Calculations on TaOAt2 in #12 with r2SCAN+rVV10 yield an electron mass within layers of 0.68 m_e, an electron density of states mass of 1.1 m_e, an effective density of conduction states at 300 K of 3e+19 per cm³, a distance to the next conduction band of 0.42 eV, a hole mass of 0.50 m_e and a hole mass within layers of 0.35 m_e. With r²SCAN, we obtain for CrMgYS4 in #74 a bulk over shear modulus of 2.51, a longitudinal sound speed of 5.85 km/s, a transverse sound speed of 2.98 km/s, a mean sound speed of 3.34 km/s, a Debye temperature of 357 K and a minimum lattice thermal conductivity of 0.84 W/(m K). Calculations on palladium(II) fluoride (PdF2) in #14 with r2SCAN+rVV10 yield an electron mass (at 5° from c) of 1.7 m_e, an electron mass (at 5° from the normal to the bc plane) of 2.2 m_e and an electron mass (along b) of 2.5 m_e. With r²SCAN, we obtain for Ti2Ga3Al3 in Pmmm a nearest neighbours (Ga–Al) of 2.74 Å, a nearest neighbours (Ti–Ga) of 2.75 Å and a nearest neighbours (Ti–Al) of 2.76 Å. With r2SCAN+rVV10, we obtain for P4O6S4 in #120 an electrons per atom (filled shells, P 3p) of 1.5, a band centre from the valence band top (filled shells, P 3p) of -6.85 eV, an electrons per atom (filled shells, O 2p) of 4.8, a band centre from the valence band top (filled shells, O 2p) of -5.57 eV, an electrons per atom (filled shells, S 3p) of 4.4 and a band centre from the valence band top (filled shells, S 3p) of -1.47 eV. With r2SCAN+rVV10 shifted to the HSE06 gap, we obtain for C20H14SSe in #2 an onset of direct absorption at 1 per μm of 4.63 eV, a calculated onset above band gap of 0.12 eV, an onset of direct absorption at 10 per μm of 4.88 eV, a direct absorption at 589 nm of 0.00 per μm and an efficiency of an ideal solar cell 0.5 μm thick by direct absorption of 0.0 %. Calculations on AuSc3N in #167 with r²SCAN yield a mean interband ε2 from 800 to 2500 nm of 16. Calculations on ZnPt5Pd4 in #123 with r²SCAN yield a plasma frequency of 6.10 eV, a rms Fermi velocity of 3.83 ×10⁵ m/s, a resistivity times mean free path of 6.42 ×10⁻¹⁶ Ω m², a lowest plasma frequency of 4.66 eV, a highest plasma frequency of 6.70 eV and a resistivity times mean free path along best axis of 5.12 ×10⁻¹⁶ Ω m². With r²SCAN, we obtain for NiMgSrGe2 in #119 a mean Bader basin volume (Sr) of 18.5 Å³, a mean Bader basin volume (Mg) of 6.1 Å³, a mean Bader basin volume (Ni) of 18.6 Å³ and a mean Bader basin volume (Ge) of 27.9 Å³. With r²SCAN, we obtain for SnCoLa2Ca in #123 a field gradient Vzz (Sn) of 1.95 ×10²¹ V/m² and a field gradient's asymmetry (Sn) of 0.00. With r²SCAN, we obtain for Rh2Al5 in P63/mmc a shear modulus of 85.2 GPa, a Young's modulus of 213 GPa, a Poisson ratio of 0.25, a density of 5.35 g/cm³, a hydrostatic bulk modulus of 142 GPa and a universal anisotropy index of 0.05. With r²SCAN, we obtain for Sr4Ga3Sn in Pmm2 a states at the Fermi level of 0.59 per eV per atom. Calculations on MgTiAuZn in F-43m with r²SCAN (remark: metallic, and in good metals electrons carry most of the heat) yield a bulk over shear modulus of 2.56, a longitudinal sound speed of 4.50 km/s, a transverse sound speed of 2.28 km/s, a mean sound speed of 2.55 km/s, a Debye temperature of 299 K and a minimum lattice thermal conductivity of 0.78 W/(m K). With r²SCAN, we obtain for CaIr2GeSi in I4mm an interband ε2 (3 eV) of 8.8 and an interband ε2 (5 eV) of 7.5. With r2SCAN + SOC, we obtain for KFr2SbI6 in #225 a r2SCAN gap with the coupling of 2.42 eV. Calculations on C4H5F2NO2 in #14 with r2SCAN+rVV10 yield a bulk modulus of 16 GPa.